stannite Ag<sub>2</sub>Se<sub>4</sub>SiZn (space group I-42m)
functional: r2SCAN+D3(BJ)-ATM
wavenumber of the lowest-lying optical phonon at the Brillouin zone centre (negative if imaginary): 37.53 cm^-1

CrLuOY<sub>2</sub> (space group P4/mmm), at 15 GPa
functional: MACE-MPA-0 (machine-learned potential)
wavenumber of the lowest-lying optical phonon at the Brillouin zone centre (negative if imaginary): 84.50 cm^-1

Ti<sub>4</sub>W (space group C2/m)
functional: r2SCAN meta-GGA
wavenumber of the lowest-lying optical phonon at the Brillouin zone centre (negative if imaginary): 105.8 cm^-1

Ta<sub>4</sub>Ti (space group R-3m), -3.6% biaxial strain in the (0001) plane, other dimensions held
functional: EAM (force field)
wavenumber of the lowest-lying optical phonon at the Brillouin zone centre (negative if imaginary): 111.6 cm^-1

ordered Ba<sub>0.5</sub>Sr<sub>1.5</sub>MgP<sub>2</sub> (space group Cm)
functional: DFT (PBEsol)
wavenumber of the lowest-lying optical phonon at the Brillouin zone centre (negative if imaginary): 76.96 cm^-1
ε<sub>∞</sub> (isotropic average): 8.356
long-wavelength refractive index n<sub>∞</sub> averaged over polarisation directions: 2.891

Mg<sub>3</sub>SSe<sub>2</sub> (space group Immm)
functional: r2SCAN meta-GGA
wavenumber of the lowest-lying optical phonon at the Brillouin zone centre (negative if imaginary): 111.6 cm^-1
average lattice thermal conductivity at 300 K: 6.131 W/(m K)
isotopically pure lattice thermal conductivity κ<sub>pure</sub> at 300 K, averaged over x, y and z: 6.248 W/(m K)

AsAuC<sub>2</sub>Mo<sub>4</sub> (space group P-6m2)
functional: PET-OMat-S (machine-learned potential)
wavenumber of the lowest-lying optical phonon at the Brillouin zone centre (negative if imaginary): 63.85 cm^-1

Ca<sub>2</sub>F<sub>6</sub>Sr (space group P-31m), -0.8% biaxial strain in the (0001) plane
functional: r2SCAN meta-GGA
wavenumber of the lowest-lying optical phonon at the Brillouin zone centre (negative if imaginary): 68.84 cm^-1

CoGe (cobalt monogermanide) (space group Pnma), -3% biaxial strain in the (010) plane, other dimensions held
functional: DFT (PBEsol)
wavenumber of the lowest-lying optical phonon at the Brillouin zone centre (negative if imaginary): 116.0 cm^-1

AlLaMgPd<sub>2</sub> (space group I-4m2)
functional: MACE-MPA-0 (machine-learned potential)
wavenumber of the lowest-lying optical phonon at the Brillouin zone centre (negative if imaginary): 69.36 cm^-1

Pt<sub>2</sub>S<sub>2</sub>Te<sub>4</sub>Zr (space group P3m1), at 1 GPa
functional: r2SCAN+rVV10
wavenumber of the lowest-lying optical phonon at the Brillouin zone centre (negative if imaginary): 28.51 cm^-1

AuF<sub>5</sub>Rb<sub>2</sub> (space group P4/mmm), on the lattice of Rb2CuF5
functional: SevenNet-l3i5 (machine-learned potential)
wavenumber of the lowest-lying optical phonon at the Brillouin zone centre (negative if imaginary): -141.9 cm^-1

AgBrCl<sub>3</sub>RbTl<sub>2</sub> (space group Pm)
functional: PET-OMAD-S (machine-learned potential)
wavenumber of the lowest-lying optical phonon at the Brillouin zone centre (negative if imaginary): 23.71 cm^-1

YNi2 (space group Fd-3m)
functional: r2SCAN meta-GGA
wavenumber of the lowest-lying optical phonon at the Brillouin zone centre (negative if imaginary): 128.9 cm^-1

Al<sub>2</sub>CaTe<sub>4</sub> (space group Cccm)
functional: PET-OMAD-S (machine-learned potential)
wavenumber of the lowest-lying optical phonon at the Brillouin zone centre (negative if imaginary): 33.29 cm^-1
average lattice thermal conductivity at 300 K: 1.218 W/(m K)
isotopically pure lattice thermal conductivity κ<sub>pure</sub> at 300 K, averaged over x, y and z: 1.227 W/(m K)

ordered Pd<sub>2</sub>In<sub>0.5</sub>Ga<sub>0.5</sub>Al<sub>2</sub> (space group C2/m), -3% uniaxial strain along [001]
functional: r2SCAN meta-GGA
wavenumber of the lowest-lying optical phonon at the Brillouin zone centre (negative if imaginary): 60.72 cm^-1

Ba2Pd2SiGe5 (space group Amm2)
functional: r2SCAN meta-GGA
wavenumber of the lowest-lying optical phonon at the Brillouin zone centre (negative if imaginary): 80.56 cm^-1

NiO<sub>6</sub>RuSr (space group P312)
functional: DFT (PBEsol)
wavenumber of the lowest-lying optical phonon at the Brillouin zone centre (negative if imaginary): 119.1 cm^-1

ordered Sn<sub>0.4</sub>Ge<sub>0.2</sub>Si<sub>0.4</sub> (space group R-3m), +1.6% biaxial strain in the (0001) plane, other dimensions held
functional: r2SCAN meta-GGA
wavenumber of the lowest-lying optical phonon at the Brillouin zone centre (negative if imaginary): 33.72 cm^-1

Ga<sub>2</sub>InSeTe<sub>2</sub> (space group Cm), +3% biaxial strain in the (001) plane
functional: r2SCAN+D3(BJ)
wavenumber of the lowest-lying optical phonon at the Brillouin zone centre (negative if imaginary): 36.19 cm^-1

tetragonal Ni<sub>3</sub>Ta
functional: EAM (force field)
wavenumber of the lowest-lying optical phonon at the Brillouin zone centre (negative if imaginary): 168.9 cm^-1

Al<sub>2</sub>ZnZr<sub>3</sub> (space group P4/mmm)
functional: PET-MAD-S 1.6 (machine-learned potential)
wavenumber of the lowest-lying optical phonon at the Brillouin zone centre (negative if imaginary): 102.8 cm^-1

CrO<sub>3</sub>Zn (space group R-3)
functional: HSE06 hybrid DFT
remark: doubtful: the run may have ended in a false, metastable or unconverged electronic or spin state
wavenumber of the lowest-lying optical phonon at the Brillouin zone centre (negative if imaginary): -1290 cm^-1

CaGaN<sub>3</sub>Sr<sub>2</sub> (space group P4/mmm), +1.8% shear strain between [110] and [001]
functional: SOGGA
wavenumber of the lowest-lying optical phonon at the Brillouin zone centre (negative if imaginary): 76.14 cm^-1